The etch step (*O)3SiF + H2S(g) → (*O)2SiF(SH) + *OH (H2S breaking the Si-O back bond) on OH-terminated SiO<sub>2</sub>(101) (α-cristobalite, single silanols, 4.9 OH nm⁻²) (1.63 nm² cell) was studied in transition-state theory on HSE06-D3(BJ)//r²SCAN+rVV10 (remark: r2SCAN+rVV10 missed its lab check on barriers), where its log10 of the forward rate per vacant site (s⁻¹) from the gas at a reactant partial pressure of 1 Torr and 25 °C equals -22.8, its log10 of the forward rate per vacant site (s⁻¹) from the gas at a reactant partial pressure of 1 Torr and 250 °C equals -12.2, its log10 of the forward rate per vacant site (s⁻¹) from the gas at a reactant partial pressure of 1 Torr and 600 °C equals -6.4, its log10 of the forward rate constant (s⁻¹) at 25 °C, starting from the adsorbed reactant equals -20.5, its log10 of the forward rate constant (s⁻¹) at 250 °C, starting from the adsorbed reactant equals -6.7 and its log10 of the forward rate constant (s⁻¹) at 600 °C, starting from the adsorbed reactant equals 0.6.
The reaction SiH2Cl2(g) → SiH2Cl* + Cl* (dissociative adsorption; the two halves go to the two atoms of one dimer) at whichever two nearby dimer atoms give the lowest path (bare Si and bare Si) on clean Si(001)-2×1 (2.36 nm² cell) was studied in transition-state theory on rev-vdW-DF2//r²SCAN+rVV10 (remark: r2SCAN+rVV10 missed its lab check on barriers), where its log10 of the rate in s⁻¹ per unoccupied site for gas-phase reactant at 1 Torr crossing the barrier at 400 °C equals 3.0, its log10 of the rate in s⁻¹ per unoccupied site for gas-phase reactant at 1 Torr crossing the barrier at 600 °C equals 2.6, its log10 of the rate in s⁻¹ per unoccupied site for gas-phase reactant at 1 Torr crossing the barrier at 800 °C equals 2.4, its log10 of the rate in s⁻¹ per unoccupied site for gas-phase reactant at 1 Torr crossing the barrier at 1000 °C equals 2.3, its base-10 logarithm of the rate constant (s⁻¹) at 400 °C, with the adsorbed state as the initial state equals 11.3 and its base-10 logarithm of the rate constant (s⁻¹) at 600 °C, with the adsorbed state as the initial state equals 11.4.
Within transition-state theory on RPBE//r²SCAN+rVV10, the reaction PH3(g) → PH2* + H* (dissociative adsorption) at the two atoms of one dimer (bare Ge and bare Ge) on clean Ge(001)-2×1 (2.56 nm² cell) (remark: r2SCAN+rVV10 missed its lab check on barriers) is found to have a log10 of the rate in s⁻¹ per unoccupied site for gas-phase reactant at 1 Torr crossing the barrier at 300 °C of -2.1, a log10 of the rate in s⁻¹ per unoccupied site for gas-phase reactant at 1 Torr crossing the barrier at 400 °C of -1.5, a log10 of the rate in s⁻¹ per unoccupied site for gas-phase reactant at 1 Torr crossing the barrier at 500 °C of -1.0, a base-10 logarithm of the rate constant (s⁻¹) at 300 °C, with the adsorbed state as the initial state of 5.4, a base-10 logarithm of the rate constant (s⁻¹) at 400 °C, with the adsorbed state as the initial state of 6.4 and a base-10 logarithm of the rate constant (s⁻¹) at 500 °C, with the adsorbed state as the initial state of 7.1.
The reaction Si2Cl6(g) + H* → SiCl3* + SiHCl3(g) (exchange with a surface group; the two bonds swap partners) at a surface Ge atom next to Si on H/Si(001)-(2×1) surface (2.36 nm² cell) was studied in transition-state theory on rev-vdW-DF2//r²SCAN+rVV10 (remark: not checked against measurements; a lower path may exist), where its log10 of the gas-surface reaction rate per available site (s⁻¹) at a reactant partial pressure of 1 Torr and 400 °C equals -11.6, its log10 of the gas-surface reaction rate per available site (s⁻¹) at a reactant partial pressure of 1 Torr and 600 °C equals -8.6, its log10 of the gas-surface reaction rate per available site (s⁻¹) at a reactant partial pressure of 1 Torr and 800 °C equals -6.7, its log10 of the gas-surface reaction rate per available site (s⁻¹) at a reactant partial pressure of 1 Torr and 1000 °C equals -5.4, its log_10 k(400 °C) for barrier crossing by the adsorbed reactant (k in s⁻¹) equals -2.3 and its log_10 k(600 °C) for barrier crossing by the adsorbed reactant (k in s⁻¹) equals 1.2.